DFT results

Task: estimate the DFT (r2SCAN) result for Pd2Tl3 (P-3m1).
Answer: electronic density of states near the Fermi level (within about 0.2 eV) 0.288 states/eV per atom

Task: estimate the DFT (LDA) result for Zn₂Si (P-3m1) (in the unit cell of Zn₂Ga).
Answer: electronic density of states near the Fermi level (within about 0.2 eV) 0.317 states/eV per atom and mean Fermi velocity ⟨vF⟩ 11.82 10⁵ m/s

Task: estimate the DFT (LDA) result for TaPd (P4/nmm).
Answer: electronic density of states near the Fermi level (within about 0.2 eV) 0.568 states/eV per atom and mean Fermi velocity ⟨vF⟩ 4.478 10⁵ m/s

Q: What does DFT-PBEsol give for Li₆TePo₂ (Immm)?
A: The polycrystalline transverse sound velocity is 1.903 km s⁻¹ and the Debye characteristic temperature from elastic data is 218.5 K.

Task: estimate the PET-OMat-S (machine-learned potential) result for Ga3Al2Bi3Sb2 (C2).
Answer: average volume per atom 32 A^3/atom

Task: estimate the MACE-MPA-0 (machine-learned potential) result for In₅AlAs₂Sb₄ (P3m1).
Answer: second-order elastic constant C44 15.28 GPa, Poisson's ratio (Hill) 0.314, hardness (Vickers, empirical estimate) 2.785 GPa, longitudinal sound velocity vl (polycrystalline) 3.603 km s⁻¹, polycrystalline transverse sound velocity 1.877 km s⁻¹ and Debye characteristic temperature from elastic data 195.5 K

Task: estimate the r2SCAN+rVV10 result for MnCr2SnO6 (R3).
Answer: formation energy -2.2 eV atom⁻¹

Task: estimate the PBEsol+DMFT result for MgNi₂Al (P4/mmm).
Answer: largest long-lived d-shell local moment in the paramagnetic state 0.067 μ_B, max. d-shell μ_inst 0.906 μ_B and mass enhancement m*/m 1.214

Q: What does PET-OMAD-S (machine-learned potential) give for RbScSe2 (R-3m)?
A: The second-order elastic constant C44 is 27.01 GPa, the Poisson's ratio (Hill) is 0.252, the longitudinal sound velocity vl (polycrystalline) is 4.097 km s⁻¹, the polycrystalline transverse sound velocity is 2.358 km s⁻¹ and the Debye characteristic temperature from elastic data is 261.0 K.

Q: What does r2SCAN+SOC give for Zr4CN3 (R-3m)?
A: The average volume per atom is 12 A^3/atom.

Q: What does DFT (LDA) give for SrGa₆ (P4/mmm)?
A: The electronic density of states near the Fermi level (within about 0.2 eV) is 0.348 states/eV per atom.

Q: What does DFT (r2SCAN) give for CuInSb (P4/nmm)?
A: The density is 7.494 g/cm³, the mean NN distance is 2.784 angstrom, the cell length a is 4.566 angstrom, the lattice parameter c is 6.378 angstrom and the ⟨d⟩ from the Cu site to its 8 NNs is 2.785 angstrom.

Task: estimate the DFT-PBEsol result for RbK₃Na₄S₄ (I4mm) (+3.6% [100]/[001] shear strain).
Answer: E(ε) − E(0) 1.279 meV/atom and shear stress σs 0.442 GPa

Q: What does DFT (LDA) give for Ba₄SeTe₃ (Pmmm)?
A: The average volume per atom is 39 A^3/atom.

Q: What does DFT-PBEsol give for ScAlN₂ (R3m) (under uniaxial strain of +1% in the [0001] direction) (remark: without LO-TO splitting)?
A: The highest phonon wavenumber at q = 0 (without LO–TO splitting) is 678 cm^-1.

Q: What does r2SCAN+rVV10 give for W₂O₂Cl₅F (C2/m)?
A: The density is 4.383 g/cm³, the mean NN distance is 2.104 angstrom, the cell length a is 5.831 angstrom, the lattice parameter c is 5.719 angstrom, the conventional unit cell angle β is 96.33 ° and the mean nearest-neighbor distance dNN(F) is 2.060 angstrom.